Calculated properties

monoclinic Ag<sub>2</sub>SiTe<sub>3</sub> (Cc), (0 1 0) surface, 19.9 Å film by MS0 => calculated lowest direct band-gap energy E<sub>dir</sub> 0.957 eV
antiperovskite CNi<sub>3</sub>Zn, Ge at the C position, 1 in 8 by MACE-MPA-0 (machine-learned potential) => substitution energy E<sub>sub</sub> 1.51 eV
monoclinic InLa<sub>3</sub>Sn<sub>3</sub> (C2/m) by vdW-DF-cx (remark: doubtful: it includes the strain energy of another functional's geometry) => ΔE<sub>f</sub> -0.73 eV atom⁻¹
tetragonal AsF<sub>5</sub>Fr<sub>2</sub>O (I4mm), neutral vacant F site (site 1 of 2), 36-atom cell by DFT (PBEsol) (remark: doubtful: the cell isn't fully relaxed) => total magnetization of the cell 1 μB, maximum site-projected spin moment 0.144 μB
tetragonal BiLa<sub>2</sub>N (P4/nmm), (1 0 0) surface, 4.8 Å film by r2SCAN+SOC => ionization potential 2.99 eV
tetragonal NNiSiSr (P4/nmm), As at the N position, 1 in 8 by DFT (PBEsol) => average DOS within approximately ±0.4 eV of the Fermi level 0.377 states/eV per atom
monoclinic Ge<sub>2</sub>SbSeTe<sub>2</sub> (Pm) by MACE-MPA-0 (machine-learned potential) (remark: doubtful: it includes the strain energy of another functional's geometry) => enthalpy of mixing ΔH<sub>mix</sub> from the P21/m end members Ge<sub>2</sub>SbSe<sub>3</sub> and Ge<sub>2</sub>SbTe<sub>3</sub> 5.011 meV atom⁻¹
monoclinic GaTaO<sub>4</sub> (gallium orthotantalate) (C2/m), (1 0 0) surface, 6.0 Å film by r2SCAN meta-GGA => ionization potential 4.78 eV